Computed values

PET-OMat-S (machine-learned potential) predicts that TiNbRu4Al2 (space group P4/mmm) has an average volume per atom of 14 A^3/atom.

GGA-PBE gives cubic LiNaS (space group F$\bar{4}$3m, cubic) an average volume per atom of 20 A^3/atom.